Crystal, Space group, Case, Functional, Remark, "Sc-rich equilibrium activation enthalpy of diffusion via V_Sc, with its most stable site as the zero of energy [eV]", "Equilibrium activation energy for diffusion by the Al vacancy mechanism, relative to its most stable site (Sc-rich limit) [eV]", "Equilibrium activation energy for diffusion by the Sc vacancy mechanism, relative to its most stable site (Al-rich limit) [eV]", "Al-rich equilibrium activation enthalpy of diffusion via V_Al, with its most stable site as the zero of energy [eV]"
AlSc, #221, "La impurity, element-rich limits at μ_i = μ_i(pure element) or where a vacancy formation energy reaches zero, other compounds neglected", RPBE on r2SCAN geometries, the same calculation in r2SCAN missed its lab check; may not be converged with the cell's size; this route is in doubt, 2.43, 2.99, 1.56, 5.58